Computed values

formula  symmetry  functional  remark  highest Γ-point phonon frequency [cm⁻¹]
Bi₂ZnF₈  C2/m  DFT-r2SCAN  without LO-TO splitting  531